DFT (r2SCAN) gives Ta3V8Sn (P3m1) an interband ε2 (0.5 eV) of 104, an interband ε2 (0.75 eV) of 61, an interband ε2 (1 eV) of 52, an interband ε2 (1.25 eV) of 43, an interband ε2 (1.5 eV) of 35 and an interband ε2 (2 eV) of 29.